{"formula": "cubic PbTiO3", "sg": "Pm-3m", "case": "relaxed from Pm-3m", "xc": "DFT-LDA", "relative energy E_rel (reference: P4mm structure) [meV atom⁻¹]": 17.40}
{"formula": "CaZrNi6Si4", "sg": "P6/mmm", "case": "on the lattice of CaZrRh6Si4", "xc": "GGA-PBE", "mean nearest-neighbor separation [Å]": 2.538, "average distance from the Ni site to its 8 nearest neighbors [Å]": 2.586}
{"formula": "Hf2SnGeO8", "sg": "Immm", "case": "-2.4% biaxial strain in the (001) plane", "xc": "r2SCAN+rVV10", "volume per atom [Å³/atom]": 11}
{"formula": "TiSe2", "case": "sheet, -1.5% biaxial strain in its plane", "xc": "vdW-DF-cx", "workfunction [eV]": 5.5}
{"formula": "SrHfI2", "sg": "P-3m1", "xc": "PET-MAD-S 1.6 (machine-learned potential)", "volume per atom [Å³/atom]": 30}
{"formula": "Co7GeSi", "sg": "P3m1", "xc": "r2SCAN+rVV10", "magnetic moment per atom [Bohr magnetons per atom]": 1.2}
{"formula": "CdZnO2", "sg": "P-4m2", "xc": "GGA-PBEsol", "incompressibility [GPa]": 123}
{"formula": "Mg2SiSe6S", "case": "sheet, -1.5% biaxial strain in its plane", "xc": "GGA-PBE", "remark": "doubtful: the cells may differ in a second way, such as a distortion that only some of them made, so their differences needn't come from the stated change", "E_vac − E_VBM [eV]": 5.9}